Simulation summary

1. AuIrNi2 (space group Pmmm, no. 47), (110) slab, 4.3-Å-thick slab: DFT-LDA (remark: doubtful: it includes the strain energy of another functional's geometry) specific surface energy 2.47 J m⁻²
2. NaAg3I4 (space group P-43m): DFT (PBE) mean atomic volume 38.4 A^3/atom
3. CHfSiTi (space group Pmn21, no. 31), (100) slab, 4.6-Å-thick slab: DFT (PBEsol) electronic density of states near the Fermi level (within about 0.2 eV) 0.627 states/eV per atom
4. GeSiTi (space group F222, no. 22): DFT (PBEsol) a 4.877 angstrom, b lattice parameter 8.350 angstrom, lattice constant c 8.620 angstrom, density 5.623 g/cm³, avg. NN distance r_NN 2.571 angstrom, minimum atomic pair distance r_min 2.570 angstrom